First-principles data

compound & space group & system & theory & remark & distance from Cu to O (the nearest O) [Å] & stretching force constant between Cu and O (the nearest O) [eV/Å²] & distance from Cu to O (the 2nd to 3rd nearest O) [Å] & stretching force constant between Cu and O (the 2nd to 3rd nearest O) [eV/Å²] & distance from Cu to O (the 4th nearest O) [Å] & stretching force constant between Cu and O (the 4th nearest O) [eV/Å²] \\
\hline
wurtzite ZnO & P6$_{3}$mc, hexagonal & copper on the zinc site ($\mathrm{Cu_{Zn}}$), charge state +1, 2 unpaired electrons & HSE06 & its small supercell probably lowers the symmetry; from a small supercell, whose images affect the defect strongly & 1.89 & 8.3 & 1.90 & 6.5 & 1.92 & 6.2 \\